First-principles data

According to r2SCAN, the NiSi/InAs(001) contact has an interface energy per unit area of 1.30 J/m^2.
At the r2SCAN level, Pt2Ge on BeTe(110) shows an interface energy per unit area of 0.703 J/m^2.
At the r2SCAN level, the Lu/InAlAs$_{2}$(001) contact shows an interface energy per unit area of -2.62 J/m^2.
According to r2SCAN, Sb on ZnTe(001) has an interface energy per unit area of 0.639 J/m^2.
According to r2SCAN, the Ti$_{3}$SiC$_{2}$/BeTe(110) contact has an interface energy per unit area of -0.277 J/m^2.
According to r2SCAN, the Ru$_{2}$Si/In$_{2}$AsP(110) contact has an interface energy per unit area of 0.948 J/m^2.
According to r2SCAN, the Zn/CdSe(10-10) contact has an interface energy per unit area of 0.295 J/m^2.
At the r2SCAN level, the ErSi/BP(110) contact shows an interface energy per unit area of 0.0164 J/m^2.